Computed values

Task: estimate the rev-vdW-DF2 result for the reaction (CH3)2NNH2* → N(CH3)2* + NH2* on Mo(110) precovered with 1.7 C6H6 per nm² (1.75 nm² cell).
Answer: N-N distance in the transition state (breaking bond) 1.78 Å, magnitude of the transition state's imaginary frequency (rigid slab) 552 cm-1, net Bader charge on the adsorbate in the transition state -0.24 e and zero-point correction to the forward barrier -0.09 eV